DFT results

1. bare Cu(111), reaction Hf(NMe2)4 → C8H23HfN4* + H* (by C-H scission; Hf(NMe2)4 = tetrakis(dimethylamido)hafnium) at a full inhibitor layer of methanesulfonic acid (bound by MeSO3H → CH3SO3* + ½ H2; 5.4 per nm²), less one molecule per cell,, 1.48 nm² cell, gas at 10 Pa: transition-state theory on r²SCAN+rVV10 (remark: not checked against measurements; an unconfirmed saddle; assumes that the H is carried off; the inhibitors move aside, over an unknown barrier; the reference layer relaxed to a lower form; with estimated vibrations) log10 of the net rate per site in s⁻¹ at 150 °C, for this reaction in the absence of competing ones 3.9, log10 of the net rate per site in s⁻¹ at 250 °C, for this reaction in the absence of competing ones 2.5, log10 of the net rate per site in s⁻¹ at 350 °C, for this reaction in the absence of competing ones 1.3